HSE06 run on Al7P2As3Sb2 (Cm), at the lattice parameters of Ga7P2As3Sb2 finished: calculated smallest direct gap = 1.280 eV
HSE06 run on CaSeF (C2/m) finished: calculated smallest direct gap = 3.548 eV, hole conductivity effective mass (directional harmonic mean) = 2.560 mₑ
GGA-PBEsol run on MgCo2AsP (I4mm) finished: volume per atom = 14 Å^3/atom
r²SCAN run on MnPd4Cu (P-1) finished: volume per atom = 14 Å^3/atom